Simulation summary

crystal  symmetry  system  method  calculated VBM–CBM gap [eV]
Mg2V3O8  C2/m  (100) surface, 9.8 Å film  HISS  3.3